Calculated properties

Crystal  Space group  Case  Theory  Result
CaYIr2Ga(100) surface  Imm2  10.1 Å film  DFT-r2SCAN  mean distance to the nearest neighbour 2.639 Å; distance between the film's outermost nuclei 8.527 Å; shortest distance between two atoms 2.459 Å
HfVO4(100) surface  C2/m  18.1 Å film  DFT-HSE06  mean distance to the nearest neighbour 1.863 Å; distance between the film's outermost nuclei 16.35 Å; shortest distance between two atoms 1.626 Å
SnTaVS6  Cm  two-dimensional (2D) nanosheet, 2 layers  r2SCAN+D3(BJ)  mean distance to the nearest neighbour 2.430 Å; height between the outermost atoms 8.729 Å; mean spacing of the layers 5.820 Å
CsUAuTe3(110) surface  Cmcm  4.2 Å film  DFT-PBEsol  mean distance to the nearest neighbour 2.841 Å; distance between the film's outermost nuclei 2.543 Å; shortest distance between two atoms 2.623 Å
YZnGa3(100) surface  I4mm  6.2 Å film  DFT-r2SCAN  mean distance to the nearest neighbour 2.672 Å; distance between the film's outermost nuclei 4.780 Å; shortest distance between two atoms 2.486 Å
TiNb2C2(110) surface  C2/c  13.3 Å film  DFT-r2SCAN  mean distance to the nearest neighbour 2.095 Å; distance between the film's outermost nuclei 12.04 Å; shortest distance between two atoms 2.048 Å
Zn2SeTe(110) surface  I-42d  14.5 Å film  DFT-HSE06  mean distance to the nearest neighbour 2.492 Å; distance between the film's outermost nuclei 13.05 Å; shortest distance between two atoms 2.390 Å
WCr2  P63/mmc  (10-10) surface, 4.1 Å film  DFT-r2SCAN  mean distance to the nearest neighbour 2.282 Å; distance between the film's outermost nuclei 2.213 Å; shortest distance between two atoms 2.173 Å
Cs2TlMnCl6  Fm-3m  (110) surface, 14.9 Å film  DFT-PBEsol  mean distance to the nearest neighbour 2.643 Å; distance between the film's outermost nuclei 14.08 Å; shortest distance between two atoms 2.246 Å
Sc2ZrAl5(100) surface  I4/mmm  10.2 Å film  DFT-r2SCAN  mean distance to the nearest neighbour 2.855 Å; distance between the film's outermost nuclei 8.641 Å; shortest distance between two atoms 2.802 Å
PtZn3  -  (100) film, about 8 Å thick, with Co for the outermost Pt  DFT-PBEsol  mean distance to the nearest neighbour 2.534 Å; height between the outermost atoms 5.579 Å; distance from a replaced site to the nearest atom of the rest of the film 2.464 Å
MgV2O2F8  C2/m  sheet, 2 layers  r2SCAN+D3(BJ)  mean distance to the nearest neighbour 1.753 Å; height between the outermost atoms 12.76 Å; mean spacing of the layers 6.711 Å